Crystal, Symmetry, Case, Theory, Result, lab value
yttrium aluminum oxide (YAlO3), R-3c, "-3.6% uniaxial deformation along [0001], cell otherwise fixed", DFT (PBEsol), "energy difference ΔE with respect to the unstrained lattice 16.70 meV atom⁻¹; σ (uniaxial, tension positive) -14.91 GPa", -
barium titanium oxide (BaTiO3), Amm2, "+1.5% (001) biaxial strain, out-of-plane dimension fixed", DFT-LDA, average high-frequency dielectric constant 5.518; orientationally averaged refractive index in the long-wavelength limit 2.349, "unstrained BaTiO3 (P4mm): electronic permittivity 5.8 (square of refractive index); unstrained BaTiO3 (orthorhombic, Amm2): refractive index 2.395 (at 589 nm, least principal value)"